Simulation summary

| Crystal | Space group | System | Functional | Remark | Result |
|---|---|---|---|---|---|
| HCOOH* → HCO* + OH* step on acac-precovered Ru(0001) (2.5 acac nm⁻²) | - | 1.59 nm² cell, acac: acetylacetonate | harmonic transition-state theory on r2SCAN+rVV10//rev-vdW-DF2 | the same calculation in rev-vdW-DF2 missed its lab check on clean surfaces' barriers; an adsorbed state may be short-lived | log10 of the reverse rate constant in s⁻¹ at 300 °C, per site at unit coverages 2.2 |
| Zr(NMe2)4 adsorbed on bare Cu(100) | - | coverage 0.99 per nm², intact | r2SCAN+rVV10 | this method missed its lab check | electronic adsorption energy ΔE_ads, exothermic negative -2.41 eV |
| gaseous ZnEt(OtBu) | - | name: (tert-butoxo)(ethyl)zinc | binary-encounter-Bethe (BEB) theory on Hartree-Fock orbitals with an ωB97M-V threshold | this method missed its lab check | σ_max (total electron-impact ionization) 20.2 Å² |
| Ti(CH3)Cl3 + H2O2 → Ti(OOH)Cl3 + CH4 protolysis transition state in the gas phase | - | reaction path with spin multiplicity 1 | ωB97X-D3(BJ) | - | interatomic distance R(Ti-C) of the cleaving bond 2.26 angstrom; MBO of the breaking Ti–C bond 0.81; interatomic distance R(H-O) of the cleaving bond 1.15 angstrom; MBO of the breaking H–O bond 0.53; forming Ti–O bond length 2.13 angstrom; MBO of the forming Ti–O bond 0.76 |
| hydroxylated monoclinic ZrO2(001) (bridging OH density 7.5 nm⁻²) | - | loss peak (mostly the O-H stretch of hydrogen-bonded OH bonded to two Zr) in the infrared difference spectrum (after less before, reacting groups only, field normal to the surface, 20 cm-1 line width) of the step O-H* + SiMe3(NMe2) → O-SiMe3* + HNMe2, cell area 1.1 nm² | r2SCAN+rVV10 | such values missed their lab check in r2SCAN+rVV10; the product may have lower forms | harmonic vibrational frequency 3542 1/cm |
| SiO2 with an underlying Si3N4 layer | - | Si atom (bonded to 1 O at 1.65 Å and 3 N at 1.72 to 1.76 Å; 3.0 Å from the defect's centre; 1.8 Å into the amorphous Si3N4 from the interface) at an N dangling bond (backed by two Si) with Se in place of the N (charge 0; 4.2 Å into the amorphous Si3N4 from the interface) in a stack | HSE06 ΔSCF | atoms' shifts narrowly missed their lab check; one small model of the interface; the frozen core made Si's shifts 12% too large in test molecules | Si 2p core-level shift (CLS) referenced to the same atom in the defect-free cell 0.02 eV |
| ferroelectric orthorhombic hafnium oxide | - | complex formed by a Sr-for-Hf substitution and a Ta-for-Hf substitution, charge -2, spin 1/2, about C1 symmetry, nucleus: Sr with 8 O at 2.27 to 3.05 Å, part of the defect, 3.7 Å from the atom with the most spin | DD-PBE0 on HSE06 geometries | the electron may be partly the host's own; the isotropic part lacks core polarization | isotropic hyperfine interaction constant A_iso for ⁸⁷Sr -0.11 MHz; ⁸⁷Sr anisotropic hyperfine coupling b (A∥ = a + 2b) -0.09 MHz |
| hydrogenated silicon-rich silicon nitride (SRN, a-SiN:H, H atomic fraction 13%) represented by Si52N56H16 | - | reaction Si-N + HBr → Si-Br + H-N of one molecule with one Si-N bond, lowest located in a site search for this bond type | PBE0-D3(BJ) on r2SCAN+rVV10 geometries | the same calculation in r2SCAN+rVV10 missed its lab check on reaction energies; the glass is a bond-switching model; the attacked bond doesn't fully break | energy change on reaction, starting from the free gas and the gas-free glass (negative when favoured) -0.89 eV |
| metathesis reaction Ti(CH3)Cl3 + AlCl3 → TiCl4 + Al(CH3)Cl2 in the gas phase | - | - | r2SCAN-D4//ωB97X-D3(BJ) | not checked against measurements | ΔH‡(298 K) relative to separated reactants on the singlet surface -2.8 kJ/mol |
| GaAs (gallium arsenide) | - | complex formed by a Si-for-Ga substitution and a Zn-for-Ga substitution, net charge 0 e | r²SCAN | - | Bader partial charge q on one arsenic atom lying 1.4 Å from the defect center -0.76 e; ⟨q_Bader⟩ over 2 As atoms at 3.1 Å from the defect centre -0.75 e; ⟨q_Bader⟩ over 2 As atoms at 3.2 Å from the defect centre -0.67 e; ⟨q_Bader⟩ over 4 Ga atoms at 3.5 Å from the defect centre 0.67 e; q_Bader(As) for one atom 4.2 Å from the defect center (lower of 2 distinct values at this distance) -0.76 e; Bader charge of one As atom 4.2 Å from the defect center (higher value of the 2 types at that distance) -0.67 e |
| hydroxyl-covered (0001) face of alpha-Al2O3 bearing 15.3 bridged OH groups per square nanometre | - | Cl atom (bonded to Sn; accepting 2 H bonds from O; one of 2 alike) of intact adsorbed SnCl2, adsorbate coverage of 0.73 per nm² | r2SCAN ΔSCF on r2SCAN+rVV10 geometries | its lab check passed, but had no case like this | binding energy Eb of the chlorine 2p3/2 level with respect to the vacuum level of the surface without adsorbates (calibrated to one measured line) 202.18 eV |
| an O vacancy near the interface of monoclinic ZrO2(001) on amorphous SiO2 | - | 1.9 Å into the amorphous SiO2 from interface 2, at a site bonded to 2 Si | HSE06 | one site in one model; a metastable level; not converged with the cell's size; this method missed its lab check; includes rebonding | mass-weighted structural difference between the equilibrium geometries in charge states +2 and +1 21.0 amu^½ Å |
| TiSi2 (titanium disilicide) | Cmcm, #63 | Ta at an interstitial site | optB86b-vdW on r2SCAN geometries | not checked against measurements; it pushes an atom of Ti off its site | heat of solution of Ta from bulk tantalum 4.51 eV |
| CH3CH2I* dissociation into CH3CHI* + H* on the Rh(111) surface at an acac coverage of 1.9 nm⁻² | - | 1.57 nm² cell, acac: acetylacetonate | RPBE//rev-vdW-DF2 | not checked against measurements | ΔrE for separately adsorbed species 0.31 eV |
| aqueous cleavage of the Si-N bond of Si(SiH3)2(NH2)-NHSiH3 (a cluster model of silicon-rich nitride) by water (helped by H3PO4) | - | with 3 extra explicit water molecules and 1 M etchant, via an associative route | LC-ωPBE-D3(BJ)/SMD//B3LYP-D4 | this method missed its lab check; probably overstates the barrier, as another protonated group would leave first; ωB97M-V's Si-N barriers are far below those from measured etch rates | activation free energy at 25 °C (largest rise from the reactants or any earlier minimum) 40.5 kJ/mol; log10 of the Eyring rate constant per bond (s⁻¹) at 25 °C and 1 M etchant 5.7 |
| MnCl2(10-14) | - | reaction Mn(Me2amd)* + Cl* → Mn vacancy + MnCl(Me2amd)(g) (Me2amd = N,N'-dimethylacetamidinate) at a top Mn atom (originally bonded to 5 Cl), 1.58 nm² cell | HSE06-D3(BJ)//r2SCAN+rVV10 | not checked against measurements | etch product desorption energy 2.89 eV |
| hydroxylated wurtzite ZnO(0001) (5.6 bridging OH/nm²) | - | surface Zn atom (bonded to 5 O, and to Cl of the adsorbate; 0.9 Å below the adsorbate-free surface's top heavy atom) beside intact adsorbed AlCl3, adsorbate coverage of 0.92 per nm² | r2SCAN ΔSCF on r2SCAN+rVV10 geometries | its lab check passed, but had no case like this; the slab has an unscreened polarization field; partly dissociated, with a bond stretched by over 18%; the slab's own field lowers the top's lines by roughly 0.2 eV against the substrate's; its calibration, in a metal, may not carry over; at best metastable, as a reacted form is lower; a bond of the surface opens | binding energy Eb of the zinc 2p3/2 level with respect to the vacuum level of the surface without adsorbates (calibrated to one measured line) 1024.15 eV |
| LaAlO3 (amorphous) | - | reaction La-O + HBr → La-Br + H-O of one molecule with one La-O bond, for a single typical 2.43 Å bond, target La 8-fold coordinated by O, leaving O 4-fold by La at 103°, 105° and 110° to the bond | r2SCAN+rVV10 | this method missed its lab check on reaction energies; a learned potential made the glass; other bonds change too; the search is unsure in glasses with a metal; the molecule falls apart with no barrier; the attacked bond doesn't fully break; includes a lasting rearrangement of the glass | energy change on reaction, starting from the free gas and the gas-free glass (negative when favoured) 0.40 eV |
| hydroxylated α-cristobalite SiO2(101) (single silanols, 4.9 OH/nm²) | - | band of the torsion of OH bonded to Hf (one mode per cell) at the reacting site before the step Hf-O-H* + TiCl4 → Hf-O-TiCl3* + HCl (earlier: HfCl4 binds at O-H and loses Cl as HCl, then H2O replaces the grafted group's Cl with OH, releasing HCl (three times)), cell area 1.6 nm² | r2SCAN+rVV10 | such values missed their lab check in r2SCAN+rVV10; less sure, as it couples to atoms that were held | harmonic vibrational frequency 429 1/cm; harmonic band position after H → D exchange 327 1/cm |
| SiH2CH3 adsorbed on Ni-terminated δ-Ni2Si(100) (axes b < a < c) precovered with 13.4 Si per nm² | - | 1.05 nm² cell | rev-vdW-DF2 | this method missed its lab check on clean surfaces; the surface itself rearranges | formation energy w.r.t. CH4(g) + SiH4(g) + H2(g) -0.76 eV; shift in adsorption energy vs. the clean surface (positive if weaker) 0.98 eV |
| pristine NiO(100) surface | - | etch step *OH + *OH → *O + H2O(g) (H2O forming from OH and a neighbouring OH; once the site has reacted with 2 HBr), 1.38 nm² surface cell | r2SCAN+rVV10 | no Hubbard U | Bader charge on the reacting H atom in the transition state 0.62 e |
| galena (lead sulfide) | Fm-3m, #225 | Fe at an interstitial site | r2SCAN+rVV10 | - | nearest-neighbor Fe-S distance (charge state +3) 2.29 angstrom; nearest-neighbor Fe-S distance (charge state +2) 2.30 angstrom; nearest-neighbor Fe-S distance (charge state +1) 2.26 angstrom |
| AlEt3 adsorbed on bare Pd(111) | - | coverage 0.95 per nm², intact | r2SCAN+rVV10 | partly dissociated, with a bond stretched by over 18%; at best metastable, as a reacted form is lower in r2SCAN+rVV10 | total Bader charge summed over the adsorbate atoms, net of nuclear charge 1.03 e; change in surface work function due to the adsorbate -1.02 eV |
| atomic O on the Al/Rh-terminated RhAl(110) surface | - | 1.3 O atoms/nm², most stable site | r2SCAN+rVV10 on rescaled rev-vdW-DF2 geometries | the same calculation in rev-vdW-DF2 missed its lab check on pure metals | adsorption energy Ead of oxygen with μ_O = E(H2O) − E(H2) (gas-phase molecules, Ead < 0 exothermic) -0.68 eV |
| amorphous In-Ga oxide (In:Ga = 3:1) | - | O atom (bonded to 4 In; 3.06 Å from the defect) at interstitial H (charge -1; as H on metal; nearest metals In at 1.8 Å, Ga at 2.1 Å, In at 2.7 Å, In at 2.9 Å and In at 3.3 Å) | LAK on r2SCAN geometries | such values missed their lab check; a learned potential made the glass; usually not the lowest form at this charge | oxygen-17 quadrupolar coupling C_Q -1.43 MHz |
| amorphous indium zinc oxide with an atomic In:Zn ratio of 1:5 | - | O atom (bonded to 1 In and 3 Zn; 2.84 Å from the defect) at interstitial H (charge -1; as a hydroxyl; nearest metals Zn at 2.5 Å, Zn at 2.6 Å, Zn at 2.6 Å, Zn at 2.7 Å and In at 2.7 Å) | r²SCAN | such values missed their lab check; a learned potential made the glass; it may ionize in a larger cell; metals trap two of the electrons, and in HSE06 such forms are almost never as stable as charge +1; includes a lasting rearrangement of the glass | oxygen-17 quadrupolar coupling C_Q 2.57 MHz; electric-field-gradient (EFG) asymmetry η 0.76 |
| amorphous mixed oxide of indium, gallium and zinc in the atomic proportions 3:1:2 | - | O atom (bonded to 3 In and 1 Ga; to 2 In and 1 Ga without the defect; 2.28 Å from the defect) at interstitial H (charge -1; as H on metal; nearest metals Ga at 1.7 Å, In at 1.9 Å, In at 2.3 Å, Zn at 3.2 Å and Ga at 3.5 Å) | r²SCAN | not checked against measurements; a learned potential made the glass; usually not the lowest form at this charge; without the cell's charged background, about 0.2 eV higher per unit of positive charge; with the core hole its sign may differ | initial-state chemical shift of the O 1s binding energy from its mean in the defect-free film -0.17 eV; initial-state O 1s core-level shift (CLS) from the same atom's binding energy in the pristine structure -0.27 eV |
| amorphous mixed oxide of indium, gallium and zinc in the atomic proportions 5:1:6 | - | O atom (neighbours Ga at 1.85 Å (which has 4 O), Zn at 1.94 Å (4 O), In at 2.14 Å (6 O)), quenched structure 7, no defects, broadening of 1 eV, energy axis shifted so the ZnO peak matches experiment | r2SCAN with half a core hole | such values missed their lab check; a learned potential made the glass | oxygen K-edge XAS onset (0.25 Mb cross-section threshold) 532.13 eV; E_centroid (O K-edge XAS, 528–548 eV) 538.80 eV; X-ray absorption peak energy Ep (O K edge, 1st of 2 peaks) 534.3 eV; position of the 2nd of 2 oxygen K-edge absorption peaks 537.8 eV |
| rutile TiO2 | P42/mnm | Mn on Ti's site, charge 0, spin 3/2, about D2h symmetry, nucleus: Ti with 6 O at 1.92 to 2.00 Å, 3.56 Å from the atom with the most spin, mean of 4 alike | HSE06 | - | site spin magnetisation (Voronoi-cell integration) 0.005 electrons; d contribution to the site's PAW-sphere spin magnetisation 0.005 electrons |
| single In atom on unsupported pristine trigonal-prismatic (1H) monolayer MoS2 at 4% equibiaxial tensile strain | - | - | HSE06+rVV10 on r2SCAN+rVV10 geometries | the same calculation in r2SCAN+rVV10 missed its lab check | adsorption energy at the most stable site, relative to the isolated atom (positive = bound) 2.19 eV; transition-state energy relative to the isolated atom, for passage through the sheet 1.92 eV |
| reaction of B(CH3)3 with HI to form BI(CH3)2 and CH4 in the gas phase | - | - | r2SCAN-D4//ωB97X-D3(BJ) | the same calculation in ωB97M-V missed its lab check on activation energies | ΔH‡(298 K) relative to separated reactants on the singlet surface 46.5 kJ/mol |
| amorphous Ga-Zn oxide (Ga:Zn = 2:1) | - | O atom (bonded to 1 Ga and 2 Zn; 2.62 Å from the defect) at an O vacancy with one H 2.2 Å away (charge -1; as H on metal; the missing O was bonded to 2 Ga and 1 Zn; the metals nearest to the vacant site are Ga at 1.2 Å, Zn at 1.9 Å, Ga at 2.4 Å, Ga at 2.7 Å and Zn at 3.1 Å) | r²SCAN | such values missed their lab check; a learned potential made the glass; metals trap two of the electrons | oxygen-17 quadrupolar coupling C_Q 6.06 MHz; electric-field-gradient (EFG) asymmetry η 0.65 |